Q: What does PBE give for the (110) facet of zincblende AlP (11.6 Å thick film) (remark: doubtful: it includes the strain energy of another functional's geometry)?
A: The surface energy is 0.93 J/m².

Q: What does PBEsol give for orthorhombic ordered In₀.₅Ga₀.₂₅Al₀.₂₅As (Pmm2, no. 25)?
A: The lattice constant a is 4.150 Å, the lattice constant b is 8.308 Å, the lattice constant c is 5.886 Å, the density is 5.122 g/cm³, the mean distance to the nearest neighbour is 2.511 Å and the mean distance from As to its 4 nearest neighbours is 2.547 Å.

Task: estimate the r2SCAN result for a neutral N vacancy (6-fold site) in MgHf2N3I (P4/mmm) (28-atom cell, from the pure elements) (remark: doubtful).
Answer: formation energy 4.21 eV

Q: What does r2SCAN give for hexagonal InMo₃Te₃ (P6₃/m, no. 176)?
A: The volume is 26.2 Å³ per atom.

Task: estimate the LDA result for the (112̄0) facet of ilmenite-type MgGeO₃ (4.9 Å thick film).
Answer: surface energy 1.61 J/m²

Task: estimate the PBEsol result for L12 In₃Sc (Pm3̄m, no. 221).
Answer: lattice constant a 4.439 Å, density 7.392 g/cm³, mean distance to the nearest neighbour 3.139 Å and shortest distance between two atoms 3.139 Å
Experimentally, it has a = 4.477 Å (Cu3Au type).

Q: What does PET-OMAD-S (machine-learned potential) give for Sn5Si3 (P-43m)?
A: The volume is 28.8 Å³ per atom.

Q: What does MACE-MPA-0 (machine-learned potential) give for the (010) facet of monoclinic ordered Ga₀.₅Al₀.₅ (Cm, no. 8) (7.4 Å thick film)?
A: The surface energy is 0.66 J/m².

Q: What does r2SCAN give for the neutral Hf vacancy (V_Hf) (site 2 of 2) in monoclinic ordered Hf₀.₇₅Zr₀.₂₅O₂ (P2/m, no. 10) (24-site supercell, all Δμ = 0 relative to the elemental phases) (remark: doubtful: it includes the strain energy of another functional's geometry)?
A: The formation energy is 18.21 eV.

Task: estimate the PBE result for the (100) facet of monoclinic CdPtHf₄ (C2/m, no. 12) (11.5 Å thick film).
Answer: work function 4.16 eV

Task: estimate the PBE result for a neutral Ta vacancy in sulvanite-type Cu3TaSe4 (P-43m) (32-atom cell, from the pure elements).
Answer: formation energy 5.03 eV

Q: What does PBEsol give for the (101) surface of Gd2O2Se (I4/mmm) (10.9 Å film)?
A: The largest spin moment on one atom is 6.777 μB.

Task: estimate the PBE result for a slab model of the (001) surface of MnSe₂ (roughly 9 Å in thickness, outermost Se sites occupied by Te).
Answer: density of states within about 0.2 eV of the Fermi level 0.575 states/eV per atom, spin polarisation near the Fermi level -29.38 % and largest spin moment on one atom 3.502 μB

Task: estimate the r2SCAN result for orthorhombic Nb₂TiTaO₈ (Pmmm, no. 47).
Answer: density of states within about 0.4 eV of the Fermi level 0.458 states/eV per atom, spin polarisation near the Fermi level 30.46 % and largest spin moment on one atom 0.473 μB

Q: What does PBEsol give for a (100) film of Mg5ZnO6 (about 13 Å thick, with Sn for the outermost Mg)?
A: The electron affinity is 3.32 eV.

Task: estimate the SevenNet-0+D3(BJ) (machine-learned potential) result for the (110) facet of NaCl-type CsF (12.6 Å thick film).
Answer: surface energy 0.38 J/m²